Computed values

According to r²SCAN, Zn at the Σ5 (310)/[001] symmetric tilt GB in body-centred cubic Mo (most stable site, one solute atom per 0.78 nm²) has a minimum Zn-Mo distance from the solute of 2.57 Å, a Bader charge of solute Zn of -0.25 e and a volume of the Voronoi polyhedron around the Zn solute of 16.4 Å3.